Calculated properties

ωB97M(2)//PBE0-D3(BJ) run on gas-phase reaction MgFCl → MgCl + F (remark: not checked against measurements) finished: bond strength as the dissociation enthalpy at T = 298 K = 561.9 kJ mol⁻¹
CCSD(T)//PBE0-D3(BJ) run on gas-phase reaction ZnH(SiMe3) → ZnH + SiMe3 finished: bond strength as the dissociation enthalpy at T = 298 K = 293.0 kJ mol⁻¹